First-principles data

LAK + Boltzmann transport with a constant mean free path run on Zr2Ag (I4/mmm, #139), r2SCAN structure (remark: not checked against measurements) finished: three-axis average of the transverse orbital MR at a field-mean free path product of 100 T nm = 0.84 %, three-axis average of the transverse orbital MR at a field-mean free path product of 1000 T nm = 34 %, longitudinal orbital MR ratio [ρ(B) − ρ(0)]/ρ(0) at Bℓ = 100 T nm, three-axis mean = 0.53 %, longitudinal orbital MR ratio [ρ(B) − ρ(0)]/ρ(0) at Bℓ = 1000 T nm, three-axis mean = 18 %
LAK + Boltzmann transport with a constant mean free path run on TaIrTe4 (Pmn21), r2SCAN structure, axes a < b < c (remark: not checked against measurements; without dispersion, so weakly bound layers or chains may lie too far apart; its Fermi surface is small, so slight doping could change this greatly) finished: three-axis average of the transverse orbital MR at a field-mean free path product of 100 T nm = 8.0 %, three-axis average of the transverse orbital MR at a field-mean free path product of 1000 T nm = 190 %, longitudinal orbital MR ratio [ρ(B) − ρ(0)]/ρ(0) at Bℓ = 100 T nm, three-axis mean = 4.4 %, longitudinal orbital MR ratio [ρ(B) − ρ(0)]/ρ(0) at Bℓ = 1000 T nm, three-axis mean = 25 %
r2SCAN + SOC + Boltzmann transport with a constant mean free path run on BaSb3 (C2/m, #12), r2SCAN structure, axes c < b < a (remark: not checked against measurements; without dispersion, so weakly bound layers or chains may lie too far apart) finished: three-axis average of the transverse orbital MR at a field-mean free path product of 100 T nm = 2.5 %, three-axis average of the transverse orbital MR at a field-mean free path product of 1000 T nm = 100 %, longitudinal orbital MR ratio [ρ(B) − ρ(0)]/ρ(0) at Bℓ = 100 T nm, three-axis mean = 0.77 %, longitudinal orbital MR ratio [ρ(B) − ρ(0)]/ρ(0) at Bℓ = 1000 T nm, three-axis mean = 12 %
LAK + Boltzmann transport with a constant mean free path run on ZrAs2 (Pnma), r2SCAN structure, axes b < a < c (remark: not checked against measurements) finished: three-axis average of the transverse orbital MR at a field-mean free path product of 100 T nm = 4.4 %, three-axis average of the transverse orbital MR at a field-mean free path product of 1000 T nm = 110 %, longitudinal orbital MR ratio [ρ(B) − ρ(0)]/ρ(0) at Bℓ = 100 T nm, three-axis mean = 1.3 %, longitudinal orbital MR ratio [ρ(B) − ρ(0)]/ρ(0) at Bℓ = 1000 T nm, three-axis mean = 21 %
HSE06 + Boltzmann transport with a constant mean free path run on ScBe5 (P6/mmm), r2SCAN structure (remark: not checked against measurements) finished: three-axis average of the transverse orbital MR at a field-mean free path product of 100 T nm = 1.5 %, three-axis average of the transverse orbital MR at a field-mean free path product of 1000 T nm = 34 %, longitudinal orbital MR ratio [ρ(B) − ρ(0)]/ρ(0) at Bℓ = 100 T nm, three-axis mean = 0.62 %, longitudinal orbital MR ratio [ρ(B) − ρ(0)]/ρ(0) at Bℓ = 1000 T nm, three-axis mean = 14 %
r2SCAN + SOC + Boltzmann transport with a constant mean free path run on NbPt3 (Pmmn, #59), r2SCAN structure, axes a < c < b (remark: not checked against measurements) finished: three-axis average of the transverse orbital MR at a field-mean free path product of 100 T nm = 1.5 %, three-axis average of the transverse orbital MR at a field-mean free path product of 1000 T nm = 43 %, longitudinal orbital MR ratio [ρ(B) − ρ(0)]/ρ(0) at Bℓ = 100 T nm, three-axis mean = 0.40 %, longitudinal orbital MR ratio [ρ(B) − ρ(0)]/ρ(0) at Bℓ = 1000 T nm, three-axis mean = 9.4 %
r2SCAN + SOC + Boltzmann transport with a constant mean free path run on Y3In5 (Cmcm), r2SCAN structure, axes b < a < c (remark: not checked against measurements) finished: three-axis average of the transverse orbital MR at a field-mean free path product of 100 T nm = 4.7 %, three-axis average of the transverse orbital MR at a field-mean free path product of 1000 T nm = 97 %, longitudinal orbital MR ratio [ρ(B) − ρ(0)]/ρ(0) at Bℓ = 100 T nm, three-axis mean = 1.6 %, longitudinal orbital MR ratio [ρ(B) − ρ(0)]/ρ(0) at Bℓ = 1000 T nm, three-axis mean = 18 %
LAK + Boltzmann transport with a constant mean free path run on LuPd2Si2 (I4/mmm, #139), r2SCAN structure (remark: not checked against measurements) finished: three-axis average of the transverse orbital MR at a field-mean free path product of 100 T nm = 0.73 %, three-axis average of the transverse orbital MR at a field-mean free path product of 1000 T nm = 25 %, longitudinal orbital MR ratio [ρ(B) − ρ(0)]/ρ(0) at Bℓ = 100 T nm, three-axis mean = 0.35 %, longitudinal orbital MR ratio [ρ(B) − ρ(0)]/ρ(0) at Bℓ = 1000 T nm, three-axis mean = 13 %
r2SCAN + SOC + Boltzmann transport with a constant mean free path run on BaOs4Sb12 skutterudite, r2SCAN structure (remark: not checked against measurements) finished: three-axis average of the transverse orbital MR at a field-mean free path product of 100 T nm = 3.5 %, three-axis average of the transverse orbital MR at a field-mean free path product of 1000 T nm = 86 %, longitudinal orbital MR ratio [ρ(B) − ρ(0)]/ρ(0) at Bℓ = 100 T nm, three-axis mean = 1.4 %, longitudinal orbital MR ratio [ρ(B) − ρ(0)]/ρ(0) at Bℓ = 1000 T nm, three-axis mean = 24 %
r2SCAN + SOC + Boltzmann transport with a constant mean free path run on BaAl2Si2 (I4/mmm, #139), r2SCAN structure (remark: not checked against measurements) finished: three-axis average of the transverse orbital MR at a field-mean free path product of 100 T nm = 1.9 %, three-axis average of the transverse orbital MR at a field-mean free path product of 1000 T nm = 63 %, longitudinal orbital MR ratio [ρ(B) − ρ(0)]/ρ(0) at Bℓ = 100 T nm, three-axis mean = 0.22 %, longitudinal orbital MR ratio [ρ(B) − ρ(0)]/ρ(0) at Bℓ = 1000 T nm, three-axis mean = 4.9 %
r2SCAN + Boltzmann transport with a constant mean free path run on Laves phase CsBi2 (Fd-3m, #227), r2SCAN structure (remark: not checked against measurements; without dispersion, so weakly bound layers or chains may lie too far apart) finished: three-axis average of the transverse orbital MR at a field-mean free path product of 100 T nm = 3.6 %, three-axis average of the transverse orbital MR at a field-mean free path product of 1000 T nm = 76 %, longitudinal orbital MR ratio [ρ(B) − ρ(0)]/ρ(0) at Bℓ = 100 T nm, three-axis mean = 2.5 %, longitudinal orbital MR ratio [ρ(B) − ρ(0)]/ρ(0) at Bℓ = 1000 T nm, three-axis mean = 48 %
r2SCAN + Boltzmann transport with a constant mean free path run on Ca5Cu2Cd (I4/mcm, #140), r2SCAN structure (remark: not checked against measurements) finished: three-axis average of the transverse orbital MR at a field-mean free path product of 100 T nm = 6.4 %, three-axis average of the transverse orbital MR at a field-mean free path product of 1000 T nm = 130 %, longitudinal orbital MR ratio [ρ(B) − ρ(0)]/ρ(0) at Bℓ = 100 T nm, three-axis mean = 3.5 %, longitudinal orbital MR ratio [ρ(B) − ρ(0)]/ρ(0) at Bℓ = 1000 T nm, three-axis mean = 51 %
PBEsol + Boltzmann transport with a constant mean free path run on half-Heusler MgPtSb (F-43m, #216), r2SCAN structure (remark: not checked against measurements) finished: three-axis average of the transverse orbital MR at a field-mean free path product of 100 T nm = 1.0 %, three-axis average of the transverse orbital MR at a field-mean free path product of 1000 T nm = 22 %, longitudinal orbital MR ratio [ρ(B) − ρ(0)]/ρ(0) at Bℓ = 100 T nm, three-axis mean = 1.4 %, longitudinal orbital MR ratio [ρ(B) − ρ(0)]/ρ(0) at Bℓ = 1000 T nm, three-axis mean = 21 %
r2SCAN + Boltzmann transport with a constant mean free path run on Li2Rh3B2 (Pbam, #55), r2SCAN structure, axes c < a < b (remark: not checked against measurements) finished: three-axis average of the transverse orbital MR at a field-mean free path product of 100 T nm = 1.3 %, three-axis average of the transverse orbital MR at a field-mean free path product of 1000 T nm = 34 %, longitudinal orbital MR ratio [ρ(B) − ρ(0)]/ρ(0) at Bℓ = 100 T nm, three-axis mean = 0.34 %, longitudinal orbital MR ratio [ρ(B) − ρ(0)]/ρ(0) at Bℓ = 1000 T nm, three-axis mean = 8.4 %
LAK + Boltzmann transport with a constant mean free path run on LaNi4Si (Cmmm, #65), r2SCAN structure, axes c < a < b (remark: not checked against measurements) finished: three-axis average of the transverse orbital MR at a field-mean free path product of 100 T nm = 1.7 %, three-axis average of the transverse orbital MR at a field-mean free path product of 1000 T nm = 42 %, longitudinal orbital MR ratio [ρ(B) − ρ(0)]/ρ(0) at Bℓ = 100 T nm, three-axis mean = 1.0 %, longitudinal orbital MR ratio [ρ(B) − ρ(0)]/ρ(0) at Bℓ = 1000 T nm, three-axis mean = 25 %
r2SCAN + Boltzmann transport with a constant mean free path run on La2TeI2 (R-3m, #166), r2SCAN structure (remark: not checked against measurements; without dispersion, so weakly bound layers or chains may lie too far apart) finished: three-axis average of the transverse orbital MR at a field-mean free path product of 100 T nm = 2.5 %, three-axis average of the transverse orbital MR at a field-mean free path product of 1000 T nm = 89 %, longitudinal orbital MR ratio [ρ(B) − ρ(0)]/ρ(0) at Bℓ = 100 T nm, three-axis mean = 4.1 %, longitudinal orbital MR ratio [ρ(B) − ρ(0)]/ρ(0) at Bℓ = 1000 T nm, three-axis mean = 110 %
LAK + Boltzmann transport with a constant mean free path run on filled β-Mn-type Mo3Ni2N, r2SCAN structure (remark: not checked against measurements) finished: three-axis average of the transverse orbital MR at a field-mean free path product of 100 T nm = 2.6 %, three-axis average of the transverse orbital MR at a field-mean free path product of 1000 T nm = 68 %, longitudinal orbital MR ratio [ρ(B) − ρ(0)]/ρ(0) at Bℓ = 100 T nm, three-axis mean = 1.5 %, longitudinal orbital MR ratio [ρ(B) − ρ(0)]/ρ(0) at Bℓ = 1000 T nm, three-axis mean = 23 %
HSE06 + Boltzmann transport with a constant mean free path run on Pt2Al3 (P-3m1, #164), r2SCAN structure (remark: not checked against measurements) finished: three-axis average of the transverse orbital MR at a field-mean free path product of 100 T nm = 0.52 %, three-axis average of the transverse orbital MR at a field-mean free path product of 1000 T nm = 16 %, longitudinal orbital MR ratio [ρ(B) − ρ(0)]/ρ(0) at Bℓ = 100 T nm, three-axis mean = 0.22 %, longitudinal orbital MR ratio [ρ(B) − ρ(0)]/ρ(0) at Bℓ = 1000 T nm, three-axis mean = 5.4 %
r2SCAN + Boltzmann transport with a constant mean free path run on Sr3Hg2 (P4/mbm, #127), r2SCAN structure (remark: not checked against measurements; a lower, magnetic state may exist) finished: three-axis average of the transverse orbital MR at a field-mean free path product of 100 T nm = 3.5 %, three-axis average of the transverse orbital MR at a field-mean free path product of 1000 T nm = 50 %, longitudinal orbital MR ratio [ρ(B) − ρ(0)]/ρ(0) at Bℓ = 100 T nm, three-axis mean = 1.4 %, longitudinal orbital MR ratio [ρ(B) − ρ(0)]/ρ(0) at Bℓ = 1000 T nm, three-axis mean = 16 %
LAK + Boltzmann transport with a constant mean free path run on Zr5Pt3 (P63/mcm, #193), r2SCAN structure (remark: not checked against measurements) finished: three-axis average of the transverse orbital MR at a field-mean free path product of 100 T nm = 4.1 %, three-axis average of the transverse orbital MR at a field-mean free path product of 1000 T nm = 75 %, longitudinal orbital MR ratio [ρ(B) − ρ(0)]/ρ(0) at Bℓ = 100 T nm, three-axis mean = 1.9 %, longitudinal orbital MR ratio [ρ(B) − ρ(0)]/ρ(0) at Bℓ = 1000 T nm, three-axis mean = 20 %
LAK + Boltzmann transport with a constant mean free path run on ZrRhGa (P-62m, #189), r2SCAN structure (remark: not checked against measurements) finished: three-axis average of the transverse orbital MR at a field-mean free path product of 100 T nm = 1.3 %, three-axis average of the transverse orbital MR at a field-mean free path product of 1000 T nm = 40 %, longitudinal orbital MR ratio [ρ(B) − ρ(0)]/ρ(0) at Bℓ = 100 T nm, three-axis mean = 0.47 %, longitudinal orbital MR ratio [ρ(B) − ρ(0)]/ρ(0) at Bℓ = 1000 T nm, three-axis mean = 11 %
r2SCAN + SOC + Boltzmann transport with a constant mean free path run on orthorhombic rhodium silicide, r2SCAN structure, axes b < a < c (remark: not checked against measurements) finished: three-axis average of the transverse orbital MR at a field-mean free path product of 100 T nm = 3.1 %, three-axis average of the transverse orbital MR at a field-mean free path product of 1000 T nm = 75 %, longitudinal orbital MR ratio [ρ(B) − ρ(0)]/ρ(0) at Bℓ = 100 T nm, three-axis mean = 1.3 %, longitudinal orbital MR ratio [ρ(B) − ρ(0)]/ρ(0) at Bℓ = 1000 T nm, three-axis mean = 29 %
HSE06 + Boltzmann transport with a constant mean free path run on potarite (PdHg), r2SCAN structure (remark: not checked against measurements) finished: three-axis average of the transverse orbital MR at a field-mean free path product of 100 T nm = 0.53 %, three-axis average of the transverse orbital MR at a field-mean free path product of 1000 T nm = 19 %, longitudinal orbital MR ratio [ρ(B) − ρ(0)]/ρ(0) at Bℓ = 100 T nm, three-axis mean = 0.11 %, longitudinal orbital MR ratio [ρ(B) − ρ(0)]/ρ(0) at Bℓ = 1000 T nm, three-axis mean = 2.7 %
r2SCAN + Boltzmann transport with a constant mean free path run on LiCaSi2 (Pnma), r2SCAN structure, axes b < a < c (remark: not checked against measurements) finished: three-axis average of the transverse orbital MR at a field-mean free path product of 100 T nm = 0.61 %, three-axis average of the transverse orbital MR at a field-mean free path product of 1000 T nm = 23 %, longitudinal orbital MR ratio [ρ(B) − ρ(0)]/ρ(0) at Bℓ = 100 T nm, three-axis mean = 0.22 %, longitudinal orbital MR ratio [ρ(B) − ρ(0)]/ρ(0) at Bℓ = 1000 T nm, three-axis mean = 5.7 %
LAK + Boltzmann transport with a constant mean free path run on CaTl3 (Pm-3m), r2SCAN structure (remark: not checked against measurements) finished: three-axis average of the transverse orbital MR at a field-mean free path product of 100 T nm = 2.2 %, three-axis average of the transverse orbital MR at a field-mean free path product of 1000 T nm = 50 %, longitudinal orbital MR ratio [ρ(B) − ρ(0)]/ρ(0) at Bℓ = 100 T nm, three-axis mean = 1.1 %, longitudinal orbital MR ratio [ρ(B) − ρ(0)]/ρ(0) at Bℓ = 1000 T nm, three-axis mean = 17 %
PBEsol + Boltzmann transport with a constant mean free path run on Hg (P6/mmm), r2SCAN structure (remark: not checked against measurements; the lattice has imaginary phonons at 295 K in one or more functionals) finished: three-axis average of the transverse orbital MR at a field-mean free path product of 100 T nm = 1.1 %, three-axis average of the transverse orbital MR at a field-mean free path product of 1000 T nm = 44 %, longitudinal orbital MR ratio [ρ(B) − ρ(0)]/ρ(0) at Bℓ = 100 T nm, three-axis mean = 0.26 %, longitudinal orbital MR ratio [ρ(B) − ρ(0)]/ρ(0) at Bℓ = 1000 T nm, three-axis mean = 6.0 %
r2SCAN + SOC + Boltzmann transport with a constant mean free path run on Ca3Pd2 (R-3, #148), r2SCAN structure (remark: not checked against measurements) finished: three-axis average of the transverse orbital MR at a field-mean free path product of 100 T nm = 3.5 %, three-axis average of the transverse orbital MR at a field-mean free path product of 1000 T nm = 91 %, longitudinal orbital MR ratio [ρ(B) − ρ(0)]/ρ(0) at Bℓ = 100 T nm, three-axis mean = 2.0 %, longitudinal orbital MR ratio [ρ(B) − ρ(0)]/ρ(0) at Bℓ = 1000 T nm, three-axis mean = 44 %
LAK + Boltzmann transport with a constant mean free path run on CaSb2 (calcium diantimonide) (P21/m, #11), r2SCAN structure, axes b < a < c (remark: not checked against measurements; without dispersion, so weakly bound layers or chains may lie too far apart) finished: three-axis average of the transverse orbital MR at a field-mean free path product of 100 T nm = 3.6 %, three-axis average of the transverse orbital MR at a field-mean free path product of 1000 T nm = 97 %, longitudinal orbital MR ratio [ρ(B) − ρ(0)]/ρ(0) at Bℓ = 100 T nm, three-axis mean = 1.3 %, longitudinal orbital MR ratio [ρ(B) − ρ(0)]/ρ(0) at Bℓ = 1000 T nm, three-axis mean = 22 %
LAK + Boltzmann transport with a constant mean free path run on Y2Au2In (P4/mbm, #127), r2SCAN structure (remark: not checked against measurements) finished: three-axis average of the transverse orbital MR at a field-mean free path product of 100 T nm = 3.3 %, three-axis average of the transverse orbital MR at a field-mean free path product of 1000 T nm = 60 %, longitudinal orbital MR ratio [ρ(B) − ρ(0)]/ρ(0) at Bℓ = 100 T nm, three-axis mean = 2.2 %, longitudinal orbital MR ratio [ρ(B) − ρ(0)]/ρ(0) at Bℓ = 1000 T nm, three-axis mean = 22 %
HSE06 + Boltzmann transport with a constant mean free path run on CaPdCd (Pnma), r2SCAN structure, axes b < a < c (remark: not checked against measurements) finished: three-axis average of the transverse orbital MR at a field-mean free path product of 100 T nm = 3.5 %, three-axis average of the transverse orbital MR at a field-mean free path product of 1000 T nm = 64 %, longitudinal orbital MR ratio [ρ(B) − ρ(0)]/ρ(0) at Bℓ = 100 T nm, three-axis mean = 1.9 %, longitudinal orbital MR ratio [ρ(B) − ρ(0)]/ρ(0) at Bℓ = 1000 T nm, three-axis mean = 28 %
LAK + Boltzmann transport with a constant mean free path run on YNi2P2 (I4/mmm, #139), r2SCAN structure (remark: not checked against measurements) finished: three-axis average of the transverse orbital MR at a field-mean free path product of 100 T nm = 0.59 %, three-axis average of the transverse orbital MR at a field-mean free path product of 1000 T nm = 17 %, longitudinal orbital MR ratio [ρ(B) − ρ(0)]/ρ(0) at Bℓ = 100 T nm, three-axis mean = 0.45 %, longitudinal orbital MR ratio [ρ(B) − ρ(0)]/ρ(0) at Bℓ = 1000 T nm, three-axis mean = 13 %
r2SCAN + SOC + Boltzmann transport with a constant mean free path run on Sr4In2N (I41/amd, #141), r2SCAN structure (remark: not checked against measurements) finished: three-axis average of the transverse orbital MR at a field-mean free path product of 100 T nm = 3.0 %, three-axis average of the transverse orbital MR at a field-mean free path product of 1000 T nm = 91 %, longitudinal orbital MR ratio [ρ(B) − ρ(0)]/ρ(0) at Bℓ = 100 T nm, three-axis mean = 0.40 %, longitudinal orbital MR ratio [ρ(B) − ρ(0)]/ρ(0) at Bℓ = 1000 T nm, three-axis mean = 4.3 %